First-principles data

Sr4Ir2In3 (C2/m) by r2SCAN -> colour CIELAB (L*) 75, colour CIELAB (a*) 4, colour CIELAB (b*) 5, colour CIELAB (C*) 6
CsCl-type IrYb by r2SCAN -> formation energy -0.6 eV/atom